DFT results

compound & system & method & remark & result \\
\hline
otherwise H-covered Si(001)-2×1 & band of the antisymmetric B-H stretch of BH2 bonded to Ge and Si (one mode per cell) at the reacting site after the step B2H6(g) → BH3* + BH3(g) (at the two atoms of one dimer (bare Si and bare Ge)), 2.4 nm² cell & r²SCAN+rVV10 & the product may have lower forms & harmonic wavenumber 2626 cm-1; anharmonic wavenumber (Morse estimate) 2523 cm-1; harmonic wavenumber with D in place of H 1967 cm-1 \\
LiNbO3-type LiTaO3 & argon in an interstitial position & DD-RSH-CAM & the guest may have taken a host atom's site & distance from the Ar atom to its nearest neighbour, Li (charge +4) 2.20 Å; distance from the Ar atom to its nearest neighbour, Li (charge +3) 2.19 Å; distance from the Ar atom to its nearest neighbour, Li (charge +2) 2.20 Å; distance from the Ar atom to its nearest neighbour, O (charge 0) 2.41 Å \\